Computed values

crystal  space group  system  measured  method  remark  result
ZnIn2Se4  Ama2  -  -  DFT-PBEsol  -  directionally averaged hole effective mass (harmonic mean) 0.247 m_e; E − E(I-4 ordering) 11.37 meV per atom
tungsten ditelluride (WTe2)  -  freestanding sheet, in-plane εxx = εyy = -1.5%  -  DFT (LDA)  -  directionally averaged hole effective mass (harmonic mean) 0.444 m_e
GaB2N2P  P3m1  -  -  TASK  -  directionally averaged hole effective mass (harmonic mean) 0.322 m_e
brookite TiO2  Pbca  +0.5% biaxial strain in the (001) plane  unstrained TiO2 (anatase, I41/amd): hole mass = 0.8 m_e (298 K)  LAK  -  directionally averaged hole effective mass (harmonic mean) 1.512 m_e
GeZnO2  #156  -  -  DFT-r2SCAN  doubtful  directionally averaged hole effective mass (harmonic mean) 0.668 m_e
Sc5InAlN7  #8  ε_biax = -0.8% in the (001) plane  -  DFT-r2SCAN  -  directionally averaged hole effective mass (harmonic mean) 0.574 m_e; strain energy Es 2.326 meV per atom; average in-plane stress (tensile positive) -3.911 GPa
ScAlNb2O8  #21  ε_biax = +1.2% in the (010) plane  -  optB88-vdW  doubtful  directionally averaged hole effective mass (harmonic mean) 3.394 m_e
K2Ca2AsP  #99  -  -  DFT-PBE  doubtful  directionally averaged hole effective mass (harmonic mean) 1.281 m_e
Ge2ZrSiO6  #25  -  -  DFT-PBEsol  -  directionally averaged hole effective mass (harmonic mean) 0.585 m_e
SnZrTiS6  -  freestanding sheet  -  DFT-PBEsol  -  directionally averaged hole effective mass (harmonic mean) 0.257 m_e
Ba2ZrTiO6  #25  ε_biax = -0.75% in the (001) plane  -  DFT-PBE  doubtful  directionally averaged hole effective mass (harmonic mean) 1.323 m_e
HZO (HfZrO4)  #59  +4.5% shear deformation between [100] and [001]  -  vdW-DF2  doubtful  directionally averaged hole effective mass (harmonic mean) 1.661 m_e
strontium metaniobate (SrNb2O6)  #123  ε_biax = +2.25% in the (001) plane  -  DFT-PBE  doubtful  directionally averaged hole effective mass (harmonic mean) 1.534 m_e
NaLiNb2O6  #146  -2.4% uniaxial deformation along [0001], cell otherwise fixed  -  GLLB-SC  -  directionally averaged hole effective mass (harmonic mean) 2.704 m_e
SnGeO2  #36  -  -  rev-vdW-DF2  -  directionally averaged hole effective mass (harmonic mean) 1.007 m_e
pyrochlore lutetium hafnate  -  -  -  DFT-PBEsol  doubtful  directionally averaged hole effective mass (harmonic mean) 0.750 m_e